Computed values

DFT (PBEsol) run on Mo₂Ti₃WC₆ [C2/m], neutral vacancy on the C sublattice (next to 2 Mo, 3 Ti and 1 W), 36-atom supercell, elemental reference states finished: formation energy = -0.17 eV